Simulation summary

At the HISS level, interstitial H in non-crystalline In-W oxide of metal ratio In:W = 14:1 (remark: a learned potential made the glass; leaves out levels buried in the valence band) shows an inter-site standard deviation of the occupied Kohn-Sham eigenvalue of H, charge -1 of 0.20 eV.